DFT results

| Formula | Space group | Case | Method | Result |
|---|---|---|---|---|
| Pt3Ge(101) surface | #140 | - | r²SCAN | γ_surf 1.33 J/m² |
| TiCa2O4 | #91 | - | HSE06 | computed energy gap 4.95 eV |
| Al7Cu2Y3(11-20) surface | #166 | - | r²SCAN | γ_surf 1.47 J/m² |
| PdNi4Hf(211) surface | #216 | - | r²SCAN | γ_surf 2.44 J/m² |
| Zr5Se(10-1) surface | #12 | - | r²SCAN | γ_surf 1.24 J/m² |
| L12 Pt3Cu | Pm-3m | interstitial H | r²SCAN | E_bind (single H interstitial) -0.51 eV; volume occupied by a single inserted H atom 4.1 Å³; change in total magnetic moment of the cell on adding one H atom 0.00 Bohr magnetons |
| Pt9Zn2Sb | P4/mmm | - | r²SCAN | crystallographic density Dx 18.10 g/cm3; energy relative to competing phases 17 meV/atom; E_coh 5.04 eV per atom; electronic density of states at the Fermi level N(EF) 0.59 per eV per atom |
| gamma-indium(III) selenide | - | - | r²SCAN for the defects, against the other code's G0W0 band edges | p-type pinning energy E_pin(p) − E_VBM(G₀W₀) 1.17 eV; E_CBM(G0W0) − EF at the n-type doping limit -0.59 eV |
| Cu3CsS2 | #164 | - | DD-RSH-CAM with spin-orbit coupling | computed excess of the smallest direct bandgap over the fundamental bandgap at the DD-RSH-CAM level 0.32 eV |
| tetragonal barium peroxide | - | - | PBE0 | computed energy gap 4.48 eV |
| Rh3Sr2Ge(10-11) surface | #166 | - | r²SCAN | E_vac − EF 2.50 eV |
| Cd3Pd(112) surface | #139 | - | r²SCAN | E_vac − EF 4.39 eV |
| Cu5Ge2(041) surface | #63 | - | r²SCAN | E_vac − EF 4.60 eV |
| GaZnMn6N2(100) surface | #123 | - | r²SCAN | γ_surf 1.24 J/m² |
| Zn4MgSe5 | #156 | - | HISS | computed electronic band gap at the HISS level 2.94 eV; computed Eg^dir − Eg (HISS) 0.00 eV |
| HgAg2SiSeS3 | #8 | - | DD-r²SCANH with spin-orbit coupling | minimum direct energy gap less the fundamental gap with the dielectric-dependent hybrid DD-r²SCANH 0.19 eV |